{"formula": "FePt6Ni", "sg": "P4/mmm", "case": "-2% isotropic strain within the (001) plane", "xc": "SCAN+rVV10", "computed energy gap [eV]": 0.00}
{"formula": "Pd2FeCo", "sg": "Imm2", "xc": "HSE06 hybrid DFT", "computed energy gap [eV]": 0.00}